Calculated properties

- gas-phase reaction MoO2Br2 → MoO2Br + Br: PBE0-D3(BJ) Mo-Br distance to the leaving ligand in the reactant 2.392 Å, total Wiberg-Mayer bond order to the leaving ligand 0.88, relaxed force constant of the bond that breaks 239 N/m, Bader charge on the leaving ligand in the reactant -0.43 e, electronic dissociation energy to unrelaxed fragments 379 kJ/mol